Simulation summary

At the r²SCAN level, RuFeAl₂ (Fm-3m, No. 225) shows a net magnetization of 0.4 Bohr magnetons per atom.
At the r²SCAN level, the (010) surface of Zr2VN3 (Immm) (6.7 Å film) shows a net magnetization of 0.2 Bohr magnetons per atom.
According to GGA-PBEsol, the (10-10) surface of Tl2MnSnCl6 (R-3) (8.6 Å film) (remark: not the ground state) has a net magnetization of 0.5 Bohr magnetons per atom.
At the r²SCAN level, WCrO₄ (Cmmm, No. 65) (remark: not the ground state) shows a net magnetization of 0.5 Bohr magnetons per atom.
According to HSE, CmCl₃ (0001) (P6₃/m, No. 176) (thickness t = 4.1 Å) has a net magnetization of 1.8 Bohr magnetons per atom.
According to GGA-PBEsol, Mg₂Er Laves phase has a net magnetization of 0.8 Bohr magnetons per atom.
At the r²SCAN level, Fe₂CoNi₄ (110) (I4/mmm, No. 139) (thickness t = 5.2 Å) shows a net magnetization of 1.6 Bohr magnetons per atom.
According to r²SCAN, KVH2Cl2 (P4/mmm) has a net magnetization of 0.3 Bohr magnetons per atom.